Crystal & Symmetry & Case & Functional & Remark & Result \\
\hline
Y4SiSbTe2 & P2/m & point defect Si_Te⁰ (site 1 of 2), supercell size: 32 atoms & PBEsol & - & density of electronic states g(E) within roughly 0.4 eV on either side of the Fermi level 0.227 states/eV per atom \\
Sr$_3$Pd$_6$Bi$_2$Sb & P$\bar{3}$m1 & neutral Sb-on-Bi antisite defect, 36-atom cell & r2SCAN+D3(BJ) & - & density of electronic states g(E) within roughly 0.4 eV on either side of the Fermi level 0.323 states/eV per atom \\
ScFe$_4$Ga & F$\bar{4}$3m & - & r2SCAN & - & density of electronic states g(E) within roughly 0.4 eV on either side of the Fermi level 0.773 states/eV per atom; near-E$_F$ spin polarization -35.75 %; largest single-site spin moment (m$_{max}$) 2.560 Bohr magnetons \\
CoGa4Al & I4/mcm & neutral Ga vacancy, 24-atom cell & LDA & - & density of electronic states g(E) within roughly 0.4 eV on either side of the Fermi level 0.395 states/eV per atom \\
Pt5Se6Te4 & P-3m1 & In substituting for Pt (next to 3 Se and 3 Te), 1 in 20 & r2SCAN+SOC & - & density of electronic states g(E) within roughly 0.4 eV on either side of the Fermi level 0.297 states/eV per atom \\
NiAs-type ScTe & P6$_3$/mmc & W dopant on a Sc site, 25% W & r2SCAN & - & density of electronic states g(E) within roughly 0.4 eV on either side of the Fermi level 0.732 states/eV per atom \\
MgRu2Al3 & P4/mmm & Ca substituting for Mg, 1 in 9 & PBEsol & doubtful & density of electronic states g(E) within roughly 0.4 eV on either side of the Fermi level 0.290 states/eV per atom \\
ScZrSi & P$\bar{6}$2m & neutral Sc-on-Si antisite defect (next to 6 Sc and 3 Zr), 27-atom cell & LDA & - & density of electronic states g(E) within roughly 0.4 eV on either side of the Fermi level 1.012 states/eV per atom \\
Cu$_7$GaAl$_4$ & P$\bar{1}$ & neutral Cu-on-Al antisite defect (next to 4 Al and 8 Cu), 24-atom cell & PBEsol & - & density of electronic states g(E) within roughly 0.4 eV on either side of the Fermi level 0.234 states/eV per atom \\
Mg$_5$NiRh$_5$P & C2/m & close pair & r2SCAN+rVV10 & - & density of electronic states g(E) within roughly 0.4 eV on either side of the Fermi level 0.297 states/eV per atom; binding energy E$_b$ of the defect pair (negative for attraction) 0.096 eV \\
Ti3Cu3O & Fd-3m & S substituting for O, 1 in 4 & r2SCAN-L & doubtful: the average over energy may be far from the value at the Fermi level itself, and can even change the other way & density of electronic states g(E) within roughly 0.4 eV on either side of the Fermi level 0.920 states/eV per atom \\
Mn$_3$Pd$_4$Zn & I4/mmm & - & N12 & - & density of electronic states g(E) within roughly 0.4 eV on either side of the Fermi level 0.469 states/eV per atom; largest single-site spin moment (m$_{max}$) 3.790 Bohr magnetons \\
RuIn$_2$ & P4/mmm & Cd dopant on an In site, 1 in 16 & HSE06 & - & density of electronic states g(E) within roughly 0.4 eV on either side of the Fermi level 0.349 states/eV per atom \\
ZrAuAl$_2$ & P4/mmm & Pt dopant on an Au site, 1 in 8 & r2SCAN & - & density of electronic states g(E) within roughly 0.4 eV on either side of the Fermi level 0.374 states/eV per atom \\
La$_3$GaO & R$\bar{3}$m & N dopant on an O site, 1 in 7 & PBEsol & - & density of electronic states g(E) within roughly 0.4 eV on either side of the Fermi level 0.664 states/eV per atom \\
La4SnSb2 & I-42d & Ge substituting for Sn, 1 in 4 & TASK & - & density of electronic states g(E) within roughly 0.4 eV on either side of the Fermi level 0.821 states/eV per atom \\
GeSi2C2Sn & Pmm2 & N substituting for C (next to 4 Si), 1 in 8 & PBEsol & - & density of electronic states g(E) within roughly 0.4 eV on either side of the Fermi level 0.193 states/eV per atom \\
V$_2$AlN & R$\bar{3}$m & - & HSEsol & - & density of electronic states g(E) within roughly 0.4 eV on either side of the Fermi level 0.646 states/eV per atom \\
Mg8AuAl2 & Immm & - & r2SCAN & - & density of electronic states g(E) within roughly 0.4 eV on either side of the Fermi level 0.321 states/eV per atom \\
CrNi$_6$Sb & P4/mmm & - & r2SCAN & - & density of electronic states g(E) within roughly 0.4 eV on either side of the Fermi level 0.988 states/eV per atom; near-E$_F$ spin polarization 29.22 %; largest single-site spin moment (m$_{max}$) 2.596 Bohr magnetons \\
Fe$_5$B$_2$Si & Fmmm & - & optB88-vdW & - & density of electronic states g(E) within roughly 0.4 eV on either side of the Fermi level 0.893 states/eV per atom; near-E$_F$ spin polarization -40.84 %; largest single-site spin moment (m$_{max}$) 1.824 Bohr magnetons \\
Ti$_3$Mo$_2$Si$_3$ & Amm2 & neutral Si vacancy (site 3 of 4), 32-atom cell & r2SCAN & - & density of electronic states g(E) within roughly 0.4 eV on either side of the Fermi level 0.719 states/eV per atom \\
Mg5In4Ga & P4/mmm & neutral In vacancy (site 2 of 2), 40-atom cell & r2SCAN+D3(BJ)-ATM & doubtful & density of electronic states g(E) within roughly 0.4 eV on either side of the Fermi level 0.359 states/eV per atom \\
Sr$_2$Pt$_5$Ag$_5$ & Pmmm & Cu dopant on an Ag site (12-fold site), 1 in 10 & PBEsol & - & density of electronic states g(E) within roughly 0.4 eV on either side of the Fermi level 0.404 states/eV per atom \\
Hf$_3$Si$_2$ & P4/mbm & Pd dopant on a Si site, 1 in 12 & r2SCAN & - & density of electronic states g(E) within roughly 0.4 eV on either side of the Fermi level 0.664 states/eV per atom \\
CaAuBi & R-3m & neutral Ca-on-Au antisite, 24-atom cell & vdW-DF3-opt1 & - & density of electronic states g(E) within roughly 0.4 eV on either side of the Fermi level 0.282 states/eV per atom \\
ScVAu4 & P4/mmm & Ag substituting for Au (next to 5 Au, 4 Sc and 1 V), 1 in 16 & WC & - & density of electronic states g(E) within roughly 0.4 eV on either side of the Fermi level 0.618 states/eV per atom; near-E$_F$ spin polarization 45.90 %; net spin magnetic moment per cell 7.156 Bohr magnetons; largest single-site spin moment (m$_{max}$) 1.981 Bohr magnetons \\
Hf$_4$SiN$_3$ & P6$_3$/mmc & neutral Si-on-N antisite defect (site 1 of 2), 64-atom cell & HSE06 & - & density of electronic states g(E) within roughly 0.4 eV on either side of the Fermi level 0.272 states/eV per atom \\
Ag$_2$Al & P$\bar{6}$2m & - & WC & - & density of electronic states g(E) within roughly 0.4 eV on either side of the Fermi level 0.268 states/eV per atom \\
SrZnSi & P6$_3$/mmc & neutral C interstitial, 24-atom cell & HSEsol & doubtful: the average over energy may be far from the value at the Fermi level itself, and can even change the other way & density of electronic states g(E) within roughly 0.4 eV on either side of the Fermi level 0.212 states/eV per atom \\
MgMoIr$_2$ & P4/mmm & Ru dopant on an Ir site, 1 in 16 & HSE06 & - & density of electronic states g(E) within roughly 0.4 eV on either side of the Fermi level 0.447 states/eV per atom \\
Zr$_2$Pd$_9$Ge & P4/mmm & Ti dopant on a Zr site, 1 in 4 & TM & - & density of electronic states g(E) within roughly 0.4 eV on either side of the Fermi level 0.265 states/eV per atom \\